Relaxed structures from a DFT study of interstitial C at the Lomer edge dislocation in C (Fd-3m)

They can include metastable forms and reference structures, such as a clean host or a free molecule. Learned potentials proposed many of the starting structures, and made any amorphous part.

The defect in the dipole's cell (C561), relaxed in r2SCAN:
561
Lattice="12.608 -12.6352 -1.2587 12.6073 12.6352 1.2585 0 0 10.0687" pbc="T T T"
C 20.716 -3.999 -0.06
C 19.529 -3.007 -0.112
C 12.617 -11.269 -0.008
C 13.986 -10.377 -0.003
C 11.478 -10.332 -0.008
C 12.908 -7.665 0
C 15.446 -7.683 0.003
C 7.974 -7.573 -0.001
C 10.434 -7.634 -0.002
C 11.684 -6.759 0.001
C 14.187 -6.768 0.004
C 16.752 -6.773 0.007
C 6.722 -6.739 -0.001
C 9.221 -6.744 -0.001
C 5.484 -4.233 -0.001
C 7.961 -4.233 0
C 10.393 -4.134 0.002
C 12.857 -4.07 0.005
C 15.407 -4.029 0.013
C 18.049 -3.939 0.031
C 6.722 -3.434 -0.001
C 4.315 -3.305 -0.002
C 9.13 -3.305 0.001
C 11.548 -3.19 0.004
C 14.048 -3.144 0.01
C 16.635 -3.065 0.026
C 22.085 -3.091 -0.035
C 5.924 -0.847 -0.001
C 7.52 -0.848 0
C 1 -0.468 -0.009
C 3.504 -0.544 -0.004
C 9.941 -0.544 0.002
C 12.448 -0.469 0.006
C 14.972 -0.419 0.013
C 23.703 -0.411 -0.022
C 17.563 -0.312 0.036
C 19.857 -1.896 0.842
C 22.207 -2.165 1.22
C 23.579 -1.308 1.238
C 21.096 -1.153 1.152
C 22.755 1.443 1.242
C 10.679 8.599 1.236
C 13.204 8.564 1.249
C 12.019 9.487 1.244
C 12.478 -12.158 1.25
C 14.068 -9.482 1.256
C 11.563 -9.441 1.253
C 12.868 -8.561 1.257
C 15.413 -8.597 1.259
C 10.399 -8.504 1.256
C 6.722 -5.904 1.258
C 9.22 -5.897 1.258
C 11.681 -5.877 1.26
C 14.183 -5.861 1.264
C 16.747 -5.844 1.266
C 19.329 -5.834 1.258
C 5.47 -5.069 1.258
C 7.973 -5.069 1.258
C 10.43 -5.004 1.26
C 12.899 -4.967 1.264
C 15.433 -4.942 1.27
C 18.032 -4.889 1.279
C 6.722 -2.625 1.258
C 4.381 -2.439 1.256
C 9.062 -2.439 1.26
C 11.45 -2.296 1.263
C 13.933 -2.248 1.271
C 16.451 -2.165 1.296
C 5.638 -1.675 1.257
C 7.805 -1.675 1.259
C 3.324 -1.433 1.255
C 10.119 -1.433 1.261
C 12.58 -1.359 1.266
C 15.079 -1.308 1.277
C 5.171 1.192 1.257
C 8.272 1.192 1.259
C 2.54 1.314 1.255
C 10.903 1.314 1.261
C 13.434 1.366 1.265
C 15.903 1.443 1.273
C 18.24 1.667 1.264
C 20.418 1.667 1.252
C 6.721 2.078 1.258
C 3.978 2.188 1.258
C 9.465 2.188 1.259
C 12.065 2.258 1.261
C 14.573 2.303 1.265
C 16.978 2.435 1.263
C 21.68 2.436 1.253
C 19.329 2.616 1.258
C 5.427 4.913 1.26
C 8.018 4.911 1.257
C 10.607 4.95 1.255
C 13.144 4.97 1.257
C 15.617 5.002 1.259
C 18.077 5.062 1.259
C 6.723 5.857 1.258
C 9.304 5.857 1.25
C 11.866 5.865 1.253
C 14.368 5.876 1.256
C 16.83 5.891 1.258
C 15.661 8.501 1.255
C 14.508 9.445 1.252
C 17.562 -1.153 1.364
C 18.801 -1.896 1.674
C 12.614 -11.27 2.51
C 13.984 -10.377 2.514
C 11.475 -10.334 2.509
C 12.907 -7.665 2.517
C 15.443 -7.685 2.519
C 7.974 -7.573 2.515
C 10.434 -7.634 2.515
C 11.682 -6.76 2.518
C 14.185 -6.77 2.521
C 16.747 -6.778 2.524
C 9.22 -6.744 2.516
C 5.482 -4.233 2.516
C 7.959 -4.233 2.517
C 10.389 -4.134 2.52
C 12.846 -4.071 2.525
C 15.372 -4.036 2.538
C 20.61 -3.939 2.484
C 6.721 -3.434 2.517
C 4.313 -3.305 2.515
C 9.128 -3.305 2.518
C 11.543 -3.191 2.522
C 14.031 -3.148 2.53
C 22.024 -3.065 2.489
C 5.923 -0.847 2.516
C 7.519 -0.848 2.517
C 0.995 -0.469 2.51
C 3.502 -0.544 2.514
C 9.939 -0.544 2.52
C 12.443 -0.468 2.525
C 14.956 -0.411 2.537
C 23.687 -0.419 2.503
C 21.095 -0.312 2.479
C 5.002 0.313 2.516
C 8.44 0.313 2.518
C 2.399 0.428 2.513
C 11.042 0.428 2.521
C 13.568 0.479 2.528
C 22.576 0.55 2.5
C 18.497 0.841 2.522
C 20.13 0.824 2.499
C 6.721 3.004 2.517
C 4.043 3.094 2.517
C 9.399 3.094 2.517
C 11.982 3.153 2.518
C 14.486 3.196 2.522
C 16.914 3.303 2.521
C 21.743 3.301 2.512
C 19.329 3.426 2.516
C 5.409 3.978 2.518
C 8.033 3.978 2.516
C 10.637 4.038 2.515
C 13.182 4.074 2.518
C 15.65 4.132 2.519
C 18.088 4.226 2.518
C 20.569 4.226 2.515
C 16.831 6.738 2.516
C 9.303 6.791 2.508
C 11.868 6.774 2.511
C 14.37 6.759 2.514
C 15.621 7.631 2.514
C 8.019 7.746 2.496
C 10.617 7.693 2.504
C 13.152 7.668 2.511
C 14.601 10.339 2.511
C 12.117 10.387 2.504
C 13.47 11.277 2.509
C 17.943 -3.999 2.576
C 16.573 -3.091 2.551
C 19.129 -3.006 2.628
C 17.47 -0.247 2.578
C 16.058 0.572 2.554
C 20.907 -1.188 3.746
C 12.475 -12.157 3.767
C 14.067 -9.483 3.773
C 11.563 -9.442 3.769
C 12.867 -8.562 3.774
C 15.412 -8.599 3.777
C 10.398 -8.505 3.771
C 6.721 -5.904 3.775
C 9.219 -5.897 3.776
C 11.679 -5.877 3.779
C 14.178 -5.865 3.785
C 16.733 -5.863 3.795
C 19.316 -5.842 3.775
C 5.469 -5.069 3.775
C 7.972 -5.069 3.776
C 10.428 -5.005 3.778
C 12.895 -4.969 3.783
C 15.423 -4.95 3.792
C 17.994 -4.924 3.804
C 6.721 -2.625 3.775
C 4.378 -2.439 3.774
C 9.062 -2.439 3.777
C 11.454 -2.297 3.782
C 13.951 -2.25 3.79
C 16.528 -2.178 3.808
C 22.087 -2.18 3.755
C 19.26 -2.085 3.837
C 5.636 -1.675 3.775
C 7.805 -1.675 3.776
C 3.319 -1.432 3.772
C 10.121 -1.432 3.779
C 12.586 -1.357 3.785
C 15.104 -1.302 3.796
C 23.536 -1.303 3.761
C 17.692 -1.163 3.826
C 5.17 1.192 3.774
C 8.272 1.192 3.776
C 2.539 1.313 3.772
C 10.902 1.314 3.779
C 13.431 1.368 3.784
C 22.747 1.436 3.762
C 15.893 1.453 3.797
C 18.236 1.673 3.78
C 20.412 1.66 3.765
C 6.721 2.078 3.775
C 3.978 2.188 3.775
C 9.464 2.188 3.776
C 12.064 2.259 3.779
C 14.569 2.308 3.788
C 16.974 2.44 3.783
C 21.675 2.431 3.766
C 19.328 2.616 3.772
C 5.425 4.911 3.776
C 8.015 4.913 3.773
C 10.605 4.952 3.772
C 13.142 4.971 3.775
C 15.616 5.002 3.777
C 18.076 5.062 3.776
C 6.719 5.857 3.775
C 9.298 5.862 3.768
C 11.863 5.867 3.771
C 14.367 5.876 3.774
C 16.83 5.891 3.775
C 19.329 5.896 3.775
C 15.658 8.501 3.773
C 10.644 8.606 3.761
C 13.194 8.565 3.769
C 14.502 9.445 3.77
C 12.003 9.491 3.764
C 12.615 -11.269 5.026
C 13.985 -10.377 5.03
C 11.476 -10.332 5.024
C 12.907 -7.666 5.035
C 15.441 -7.689 5.041
C 7.974 -7.573 5.033
C 10.433 -7.634 5.032
C 11.682 -6.76 5.035
C 14.183 -6.772 5.04
C 16.741 -6.786 5.045
C 9.22 -6.744 5.034
C 5.482 -4.233 5.033
C 7.96 -4.233 5.035
C 10.392 -4.134 5.037
C 12.854 -4.071 5.042
C 20.639 -3.963 5.021
C 6.721 -3.434 5.034
C 4.312 -3.305 5.032
C 9.13 -3.305 5.036
C 11.548 -3.19 5.04
C 14.047 -3.147 5.047
C 22.017 -3.085 5.014
C 5.923 -0.847 5.033
C 7.519 -0.847 5.034
C 0.99 -0.47 5.027
C 3.5 -0.544 5.031
C 9.942 -0.544 5.037
C 12.45 -0.469 5.042
C 23.673 -0.42 5.02
C 21.061 -0.313 5.01
C 5.002 0.314 5.033
C 8.44 0.314 5.035
C 2.398 0.428 5.03
C 11.043 0.429 5.038
C 13.573 0.479 5.044
C 22.569 0.551 5.017
C 18.518 0.843 5.04
C 20.128 0.839 5.026
C 6.721 3.003 5.034
C 4.043 3.093 5.034
C 9.399 3.094 5.033
C 11.982 3.154 5.035
C 14.485 3.197 5.041
C 16.914 3.304 5.04
C 21.741 3.3 5.027
C 19.329 3.426 5.032
C 5.408 3.976 5.035
C 8.032 3.977 5.032
C 10.637 4.038 5.031
C 13.181 4.075 5.036
C 15.65 4.133 5.038
C 18.088 4.227 5.035
C 20.569 4.226 5.031
C 16.83 6.738 5.033
C 9.295 6.793 5.021
C 11.863 6.775 5.026
C 14.368 6.759 5.031
C 15.619 7.631 5.032
C 10.608 7.695 5.021
C 13.148 7.668 5.028
C 8.001 7.751 5.016
C 14.591 10.338 5.029
C 12.085 10.384 5.023
C 13.457 11.278 5.027
C 15.393 -4.034 5.051
C 17.995 -3.976 5.058
C 16.622 -3.088 5.058
C 19.311 -2.995 5.062
C 14.976 -0.417 5.052
C 17.568 -0.299 5.067
C 16.078 0.558 5.057
C 12.479 -12.156 6.282
C 14.068 -9.482 6.292
C 11.566 -9.438 6.285
C 12.869 -8.561 6.291
C 15.412 -8.599 6.296
C 10.4 -8.502 6.289
C 6.722 -5.904 6.292
C 9.22 -5.897 6.293
C 11.681 -5.877 6.295
C 14.184 -5.863 6.301
C 16.746 -5.852 6.305
C 19.329 -5.843 6.292
C 5.47 -5.069 6.292
C 7.973 -5.069 6.293
C 10.431 -5.004 6.295
C 12.901 -4.968 6.299
C 15.436 -4.946 6.306
C 18.026 -4.904 6.308
C 6.721 -2.625 6.292
C 4.379 -2.439 6.29
C 9.064 -2.439 6.294
C 11.459 -2.297 6.298
C 13.965 -2.252 6.305
C 16.565 -2.182 6.314
C 22.093 -2.182 6.27
C 19.329 -2.077 6.292
C 5.637 -1.675 6.292
C 7.806 -1.675 6.293
C 3.319 -1.433 6.289
C 10.124 -1.433 6.296
C 12.594 -1.358 6.301
C 15.123 -1.305 6.309
C 23.535 -1.305 6.276
C 17.752 -1.185 6.316
C 20.906 -1.185 6.268
C 5.17 1.192 6.291
C 8.272 1.192 6.293
C 2.539 1.313 6.289
C 10.904 1.313 6.295
C 13.436 1.366 6.3
C 15.909 1.44 6.308
C 22.749 1.44 6.277
C 18.242 1.67 6.298
C 20.417 1.67 6.286
C 6.721 2.078 6.292
C 3.978 2.188 6.292
C 9.465 2.188 6.293
C 12.066 2.258 6.295
C 14.575 2.303 6.301
C 16.98 2.436 6.3
C 21.678 2.436 6.284
C 19.329 2.619 6.292
C 5.423 4.908 6.295
C 8.015 4.911 6.29
C 10.605 4.951 6.286
C 13.142 4.971 6.291
C 15.617 5.002 6.294
C 18.077 5.062 6.293
C 6.718 5.853 6.292
C 9.298 5.86 6.283
C 11.863 5.866 6.287
C 14.367 5.876 6.291
C 16.83 5.891 6.293
C 19.329 5.896 6.292
C 15.656 8.502 6.289
C 10.645 8.604 6.278
C 13.191 8.565 6.285
C 14.499 9.445 6.287
C 11.996 9.489 6.281
C 12.62 -11.267 7.542
C 13.986 -10.377 7.548
C 11.482 -10.327 7.538
C 10.435 -7.633 7.55
C 20.664 -3.976 7.526
C 4.313 -3.305 7.549
C 22.036 -3.088 7.526
C 19.347 -2.996 7.522
C 0.994 -0.469 7.542
C 3.501 -0.544 7.548
C 23.683 -0.417 7.532
C 21.091 -0.299 7.518
C 5.003 0.313 7.55
C 2.4 0.428 7.547
C 22.58 0.558 7.528
C 20.14 0.843 7.545
C 9.4 3.092 7.55
C 21.744 3.304 7.545
C 8.033 3.975 7.549
C 10.639 4.036 7.547
C 20.57 4.227 7.55
C 9.305 6.783 7.538
C 11.867 6.773 7.542
C 14.369 6.758 7.548
C 15.62 7.631 7.548
C 8.025 7.732 7.535
C 10.615 7.69 7.537
C 13.15 7.668 7.544
C 14.591 10.338 7.545
C 12.085 10.384 7.538
C 13.457 11.278 7.542
C 12.909 -7.665 7.552
C 15.446 -7.684 7.557
C 7.974 -7.573 7.55
C 11.684 -6.759 7.553
C 14.188 -6.769 7.557
C 16.753 -6.776 7.56
C 6.722 -6.739 7.551
C 9.221 -6.744 7.551
C 5.483 -4.233 7.55
C 7.961 -4.233 7.551
C 10.394 -4.134 7.554
C 12.859 -4.07 7.558
C 15.406 -4.031 7.565
C 18.02 -3.963 7.563
C 6.722 -3.434 7.551
C 9.131 -3.305 7.553
C 11.551 -3.19 7.556
C 14.055 -3.147 7.562
C 16.641 -3.085 7.57
C 5.924 -0.847 7.55
C 7.52 -0.848 7.551
C 9.943 -0.544 7.554
C 12.453 -0.47 7.558
C 14.985 -0.421 7.565
C 17.597 -0.313 7.575
C 8.441 0.314 7.552
C 11.045 0.428 7.554
C 13.576 0.478 7.559
C 16.089 0.551 7.567
C 18.53 0.839 7.558
C 6.721 3.002 7.551
C 4.043 3.092 7.552
C 11.983 3.152 7.551
C 14.488 3.193 7.556
C 16.917 3.3 7.557
C 19.329 3.426 7.552
C 5.409 3.975 7.553
C 13.183 4.073 7.551
C 15.652 4.13 7.554
C 18.089 4.226 7.553
C 16.831 6.738 7.55
C 19.399 -2.086 8.747
C 12.483 -12.157 8.798
C 14.069 -9.482 8.808
C 11.565 -9.439 8.804
C 12.869 -8.561 8.809
C 15.414 -8.597 8.812
C 10.401 -8.503 8.807
C 6.722 -5.903 8.809
C 9.221 -5.897 8.81
C 11.683 -5.876 8.812
C 14.187 -5.86 8.817
C 16.756 -5.842 8.823
C 19.342 -5.842 8.809
C 5.471 -5.069 8.809
C 7.974 -5.069 8.81
C 10.431 -5.004 8.812
C 12.903 -4.967 8.815
C 15.443 -4.941 8.822
C 18.049 -4.885 8.827
C 6.722 -2.625 8.809
C 4.381 -2.439 8.807
C 9.065 -2.439 8.811
C 11.459 -2.297 8.814
C 13.966 -2.251 8.82
C 16.571 -2.18 8.829
C 22.13 -2.178 8.776
C 5.638 -1.675 8.809
C 7.807 -1.675 8.81
C 3.322 -1.432 8.806
C 10.124 -1.432 8.812
C 12.593 -1.357 8.816
C 15.122 -1.303 8.824
C 23.554 -1.302 8.788
C 17.752 -1.188 8.838
C 20.966 -1.163 8.759
C 5.171 1.192 8.809
C 8.273 1.192 8.81
C 2.541 1.314 8.806
C 10.904 1.313 8.812
C 13.437 1.365 8.816
C 15.911 1.436 8.822
C 22.765 1.453 8.788
C 18.246 1.66 8.819
C 20.422 1.673 8.805
C 6.721 2.078 8.81
C 3.979 2.188 8.809
C 9.465 2.188 8.81
C 12.066 2.258 8.812
C 14.576 2.301 8.817
C 16.983 2.431 8.818
C 21.684 2.44 8.801
C 19.331 2.616 8.812
C 5.428 4.911 8.812
C 8.019 4.908 8.807
C 10.609 4.946 8.802
C 13.145 4.969 8.807
C 15.617 5.001 8.81
C 18.077 5.062 8.81
C 9.309 5.849 8.798
C 6.724 5.853 8.809
C 11.867 5.863 8.802
C 14.369 5.875 8.807
C 16.83 5.891 8.809
C 15.658 8.501 8.806
C 10.657 8.601 8.792
C 13.197 8.564 8.801
C 14.502 9.445 8.803
C 12.004 9.488 8.796
C 21.188 -0.248 10.007
C 22.6 0.572 10.031
C 9.318 6.772 10.048
C 8.057 7.711 10.039
C 5.003 0.313 10.067
C 8.441 0.313 10.069
C 2.401 0.428 10.064
C 11.044 0.428 10.071
C 13.573 0.478 10.076
C 16.082 0.55 10.084
C 18.528 0.824 10.085
C 20.161 0.841 10.062
C 6.722 3.003 10.068
C 4.044 3.094 10.069
C 9.4 3.093 10.068
C 11.983 3.152 10.069
C 14.488 3.194 10.073
C 16.916 3.3 10.072
C 21.744 3.303 10.064
C 19.329 3.426 10.069
C 5.41 3.977 10.07
C 8.034 3.976 10.067
C 10.639 4.036 10.066
C 13.183 4.073 10.068
C 15.652 4.131 10.07
C 18.089 4.226 10.07
C 20.57 4.226 10.067
C 16.832 6.738 10.067
C 11.873 6.77 10.058
C 14.372 6.758 10.064
C 15.622 7.631 10.065
C 10.628 7.685 10.051
C 13.155 7.667 10.06
C 14.596 10.339 10.062
C 12.099 10.385 10.053
C 13.464 11.278 10.059
